Simulation summary

When the gas-phase reaction SiH3OC(CF3)(CHC(CF3)(O)) → Hhfac + SiH2 (Hhfac: hexafluoroacetylacetone (enol)) is calculated with RPBE//PBE0-D3(BJ) (remark: not checked against measurements), the enthalpy of reaction at 298 K is 235.1 kJ/mol.

When the bimolecular gas-phase addition step SiH4 + RuO4 → RuH(O)3(SiH3O) is calculated with ωB97M-V//ωB97X-D3(BJ) (remark: not checked against measurements; a species has a lower, rearranged form), the ΔH_rxn at 298 K is 6.3 kJ/mol, the Gibbs free energy of reaction at 100 °C and 1 bar is 47.6 kJ/mol, the Gibbs free energy of reaction at 200 °C and 1 bar is 59.0 kJ/mol, the Gibbs free energy of reaction at 300 °C and 1 bar is 70.1 kJ/mol and the Gibbs free energy of reaction at 400 °C and 1 bar is 81.1 kJ/mol.

When the gas-phase reaction AlFI2 → AlFI + I is calculated with PBE0-D3(BJ) (remark: not checked against measurements), the enthalpy of reaction at 298 K is 319.8 kJ/mol and the ΔrS at 298 K, 1 bar is 136 J/(mol K).

We ran ωB97M(2)//PBE0-D3(BJ) on the gas-phase reaction Ga(acac)3 + NH3 → Ga(NH2)(acac)2 + Hacac (acac: acetylacetonato) (remark: not checked against measurements) and found that its enthalpy of reaction at 298 K is 90.8 kJ/mol.

When the gas-phase reaction Al(N(CH3)2)(C2H5)2 → AlH(C2H5)2 + CH3NCH2 is calculated with ωB97M(2)//PBE0-D3(BJ) (remark: not checked against measurements), the enthalpy of reaction at 298 K is 185.8 kJ/mol.

We ran PBE0-D3(BJ)//ωB97X-D3(BJ) on the gas-phase reaction MoO2Br2 + Si(OH)3(Si(OH)3) → Mo(OSi(OH)3)2Br2 (second reactant: a molecular model of an oxygen vacancy, which is an Si-Si bond; surface modeled: silica) (remark: not checked against measurements; the new group bends back onto the metal, which a surface may not allow) and found that its ΔH_rxn at 298 K is -294.8 kJ/mol.

We ran PBE0-D3(BJ) on the gas-phase reaction In(iPr-fmd)3 + HF → InF(iPr-fmd)2 + HiPr-fmd (iPr-fmd: N,N'-diisopropylformamidinato) (remark: not checked against measurements) and found that its enthalpy of reaction at 298 K is 6.0 kJ/mol and its molar reaction entropy Δ_rS_m at 298 K and 1 bar is 95 J/(mol K).

When the gas-phase reaction Al(acac)(CH3)2 → Al(acac)(CH3) + CH3 (acac: acetylacetonate) is calculated with CCSD(T)//PBE0-D3(BJ) (remark: not checked against measurements), the enthalpy of reaction at 298 K is 321.5 kJ/mol.